Task: estimate the r2SCAN meta-GGA result for V3MoCu2O8 (space group C2/m).
Answer: largest local magnetic moment (spin contribution) 1.740 μ_B